Computed values

hybrid DFT (HSE06) run on triclinic rubidium dichromate finished: theoretical least direct gap = 4.28 eV, theoretical band gap with spin-orbit coupling = 4.27 eV